DFT results

According to transition-state theory on optB88-vdW//r²SCAN+rVV10 (no better than guessing on published processes), the initial uptake of HfCl4 after the inhibitor (dimethylamino)trimethylsilane (100 Pa; a full layer wherever it stays) on bare Ru(0001) versus amorphous HfO2 with 6.7 OH per nm² (precursor at 10 Pa) (remark: r2SCAN+rVV10 missed its lab check on sticking probabilities; first steps on ideal surfaces, not a film's selectivity; one patch of a glass that a learned potential made; the limits are for a further step that takes 1 s or no time; this approach missed its lab check on selectivity; uptake on HfO2 may be too high; uptake on Ru(0001) is rough) has a minimum log10 ratio of the uptake rate on Ru(0001) to that on HfO2 at 150 °C of -9.2, a minimum log10 ratio of the uptake rate on Ru(0001) to that on HfO2 at 250 °C of -8.1, an upper limit of log10(R_Ru(0001)/R_HfO2) for uptake at 150 °C of -6.4 and an upper limit of log10(R_Ru(0001)/R_HfO2) for uptake at 250 °C of -4.8.